TASK gives Ac4SiGeI4 [P2/m] (remark: doubtful) a directional harmonic mean hole mass ⟨1/mh*⟩⁻¹ of 0.840 m₀.